First-principles data

Q: What does MACE-MPA-0 (machine-learned potential) give for Ca2CeAgS4 in P2/m, #10?
A: The Voigt–Reuss–Hill shear modulus is 25.00 GPa, the Young's modulus (Voigt–Reuss–Hill average) is 64.58 GPa, the Poisson's ratio from the Hill-averaged bulk and shear moduli is 0.292, the longitudinal sound velocity vl (polycrystalline) is 4.555 km s⁻¹, the shear sound speed (polycrystalline) is 2.470 km s⁻¹ and the θD from the mean sound velocity is 288.0 K.

Task: estimate the MACE-MPA-0 (machine-learned potential) result for AlWTiHf2N5 in Imm2, #44.
Answer: Voigt–Reuss–Hill shear modulus 99.75 GPa, Young's modulus (Voigt–Reuss–Hill average) 264.9 GPa, Poisson's ratio from the Hill-averaged bulk and shear moduli 0.328, longitudinal sound velocity vl (polycrystalline) 5.995 km s⁻¹, shear sound speed (polycrystalline) 3.034 km s⁻¹ and θD from the mean sound velocity 462.3 K

Q: What does PET-OMat-S+D3(BJ) (machine-learned potential) give for AgAuS in Ima2, #46 (P1 ordered phase, 50% dissimilar pairs)?
A: The Voigt–Reuss–Hill shear modulus is 11.61 GPa, the Young's modulus (Voigt–Reuss–Hill average) is 31.23 GPa, the frequency of the highest optical mode at Γ in the computed cell is 317.8 cm⁻¹, the Poisson's ratio from the Hill-averaged bulk and shear moduli is 0.345, the longitudinal sound velocity vl (polycrystalline) is 2.400 km s⁻¹ and the shear sound speed (polycrystalline) is 1.169 km s⁻¹.

Q: What does MACE-MPA-0 (machine-learned potential) give for SrGeSb2O8 in C2/m, #12?
A: The Voigt–Reuss–Hill shear modulus is 31.43 GPa, the Young's modulus (Voigt–Reuss–Hill average) is 77.84 GPa, the Poisson's ratio from the Hill-averaged bulk and shear moduli is 0.238, the longitudinal sound velocity vl (polycrystalline) is 4.331 km s⁻¹, the shear sound speed (polycrystalline) is 2.539 km s⁻¹ and the θD from the mean sound velocity is 339.1 K.

Q: What does MACE-MPA-0 (machine-learned potential) give for Li8ZrSnO8 in Amm2, #38?
A: The Voigt–Reuss–Hill shear modulus is 39.63 GPa, the Young's modulus (Voigt–Reuss–Hill average) is 101.5 GPa, the Poisson's ratio from the Hill-averaged bulk and shear moduli is 0.281, the longitudinal sound velocity vl (polycrystalline) is 6.313 km s⁻¹, the shear sound speed (polycrystalline) is 3.484 km s⁻¹ and the θD from the mean sound velocity is 517.9 K.

Q: What does PET-OMat-S (machine-learned potential) give for Mn2ZnC in R-3m, #166?
A: The Voigt–Reuss–Hill shear modulus is 69.95 GPa, the Young's modulus (Voigt–Reuss–Hill average) is 181.8 GPa, the C11 is 265.7 GPa, the C12 is 91.10 GPa, the C13 is 103.1 GPa and the C33 is 236.1 GPa.

Task: estimate the PET-OMat-S (machine-learned potential) result for Co4Pd4PtRu4 in I4/m, #87.
Answer: Voigt–Reuss–Hill shear modulus 92.87 GPa, Young's modulus (Voigt–Reuss–Hill average) 238.8 GPa, C11 275.2 GPa, C12 129.2 GPa, C13 149.1 GPa and C33 265.2 GPa

Task: estimate the PET-OMat-S (machine-learned potential) result for Ga3AlBAs5 in R3m (on the lattice of Ga3AlBP5).
Answer: Voigt–Reuss–Hill shear modulus 35.49 GPa, Young's modulus (Voigt–Reuss–Hill average) 96.87 GPa, C11 173.7 GPa, C12 88.14 GPa, C13 82.47 GPa and C33 226.2 GPa

Task: estimate the SevenNet-0 (machine-learned potential) result for Rh5Fe in P4/mmm, #123.
Answer: Voigt–Reuss–Hill shear modulus 60.22 GPa, Young's modulus (Voigt–Reuss–Hill average) 162.5 GPa, C11 262.4 GPa, C12 103.6 GPa, C13 167.6 GPa and C33 219.6 GPa

Q: What does PET-MAD-S 1.6+D3(BJ) (machine-learned potential) give for CsLaCdSe3 in Cmcm, #63?
A: The Voigt–Reuss–Hill shear modulus is 14.00 GPa, the Young's modulus (Voigt–Reuss–Hill average) is 34.81 GPa, the Poisson's ratio from the Hill-averaged bulk and shear moduli is 0.243, the longitudinal sound velocity vl (polycrystalline) is 2.828 km s⁻¹, the shear sound speed (polycrystalline) is 1.647 km s⁻¹ and the θD from the mean sound velocity is 169.1 K.

Task: estimate the DFT-PBEsol result for Li2Sn2Se3 in C2/m, #12.
Answer: Voigt–Reuss–Hill shear modulus 16.86 GPa, Young's modulus (Voigt–Reuss–Hill average) 41.17 GPa, Poisson's ratio from the Hill-averaged bulk and shear moduli 0.221, longitudinal sound velocity vl (polycrystalline) 3.084 km s⁻¹, shear sound speed (polycrystalline) 1.846 km s⁻¹ and θD from the mean sound velocity 212.6 K

Q: What does DFT-PBEsol give for CdTa2O6 in P42/mnm, #136?
A: The Voigt–Reuss–Hill shear modulus is 74.53 GPa, the Young's modulus (Voigt–Reuss–Hill average) is 198.6 GPa, the C11 is 247.9 GPa, the C12 is 170.4 GPa and the C13 is 149.0 GPa.

Q: What does SevenNet-l3i5 (machine-learned potential) give for Sc7Ni2Te2 in Imm2?
A: The Voigt–Reuss–Hill shear modulus is 16.97 GPa, the Young's modulus (Voigt–Reuss–Hill average) is 47.07 GPa, the Poisson's ratio from the Hill-averaged bulk and shear moduli is 0.387, the longitudinal sound velocity vl (polycrystalline) is 4.371 km s⁻¹, the shear sound speed (polycrystalline) is 1.876 km s⁻¹ and the θD from the mean sound velocity is 226.9 K.

Q: What does PET-OMat-S (machine-learned potential) give for RbTlCu2H4 in F-43m, #216?
A: The Voigt–Reuss–Hill shear modulus is 13.67 GPa, the Young's modulus (Voigt–Reuss–Hill average) is 37.86 GPa, the C11 is 63.86 GPa, the C12 is 50.33 GPa, the C44 is 21.81 GPa and the Poisson's ratio from the Hill-averaged bulk and shear moduli is 0.385.

Q: What does DFT-PBEsol give for In5C3N in P63mc, #186?
A: The Voigt–Reuss–Hill shear modulus is 52.62 GPa, the Young's modulus (Voigt–Reuss–Hill average) is 136.4 GPa, the C11 is 195.7 GPa, the C12 is 98.95 GPa, the C13 is 59.81 GPa and the C33 is 179.8 GPa.

Task: estimate the PET-OMat-S (machine-learned potential) result for Mn2Co4AlGe in P4/mmm, #123.
Answer: Voigt–Reuss–Hill shear modulus 104.5 GPa, Young's modulus (Voigt–Reuss–Hill average) 270.2 GPa, C11 382.0 GPa, C12 99.34 GPa, C13 173.0 GPa and C33 304.0 GPa

Task: estimate the DFT-r2SCAN result for BaMgAg2Nb2O8 in P-3 (on the lattice of BaMgAg2As2O8).
Answer: Voigt–Reuss–Hill shear modulus 33.69 GPa, Young's modulus (Voigt–Reuss–Hill average) 92.62 GPa, C11 193.8 GPa, C12 142.9 GPa and C13 74.52 GPa

Q: What does MACE-MPA-0 (machine-learned potential) give for LiSnNO in Pmmn, #59?
A: The Voigt–Reuss–Hill shear modulus is 67.47 GPa, the Young's modulus (Voigt–Reuss–Hill average) is 168.0 GPa, the Poisson's ratio from the Hill-averaged bulk and shear moduli is 0.245, the longitudinal sound velocity vl (polycrystalline) is 5.848 km s⁻¹, the shear sound speed (polycrystalline) is 3.399 km s⁻¹ and the θD from the mean sound velocity is 503.9 K.

Q: What does PET-OMat-S (machine-learned potential) give for LaYCo2CSi2 in Cm, #8?
A: The Voigt–Reuss–Hill shear modulus is 50.67 GPa, the Young's modulus (Voigt–Reuss–Hill average) is 129.1 GPa, the Poisson's ratio from the Hill-averaged bulk and shear moduli is 0.274, the longitudinal sound velocity vl (polycrystalline) is 5.212 km s⁻¹, the shear sound speed (polycrystalline) is 2.909 km s⁻¹ and the θD from the mean sound velocity is 379.6 K.

Task: estimate the MACE-MPA-0+D3(BJ) (machine-learned potential) result for Ga2TeSe in P-3m1, #164 (P-3m1 ordered phase, 17% dissimilar pairs).
Answer: Voigt–Reuss–Hill shear modulus 19.06 GPa, Young's modulus (Voigt–Reuss–Hill average) 47.94 GPa, frequency of the highest optical mode at Γ in the computed cell 271.1 cm⁻¹, relative energy vs. P63mc ordering -0.489 meV/atom and Poisson's ratio from the Hill-averaged bulk and shear moduli 0.258

Task: estimate the PBEsol+U+D3(BJ) result for double perovskite Cs2NaScCl6.
Answer: Voigt–Reuss–Hill shear modulus 15.42 GPa, Young's modulus (Voigt–Reuss–Hill average) 38.79 GPa, C11 55.18 GPa, C12 12.43 GPa and C44 12.36 GPa

Task: estimate the SevenNet-l3i5 (machine-learned potential) result for ZrTaNi2Ge4 in P4mm, #99.
Answer: Voigt–Reuss–Hill shear modulus 58.14 GPa, Young's modulus (Voigt–Reuss–Hill average) 153.9 GPa, C11 208.0 GPa, C12 118.7 GPa, C13 110.2 GPa and C33 214.3 GPa

Q: What does PET-OMat-S (machine-learned potential) give for LaFe2Zn2C in P4/mmm (remark: doubtful: the cell is unstable against strain in DFT)?
A: The Voigt–Reuss–Hill shear modulus is 77.27 GPa, the Young's modulus (Voigt–Reuss–Hill average) is 188.2 GPa, the C11 is 238.4 GPa, the C12 is 61.34 GPa, the C13 is 63.70 GPa and the C33 is 161.9 GPa.

Q: What does SevenNet-l3i5 (machine-learned potential) give for Bi5GeS4 in I4/m, #87?
A: The Voigt–Reuss–Hill shear modulus is 9.05 GPa, the Young's modulus (Voigt–Reuss–Hill average) is 25.74 GPa, the C11 is 85.66 GPa, the C12 is 42.99 GPa, the C13 is 31.19 GPa and the C33 is 112.6 GPa.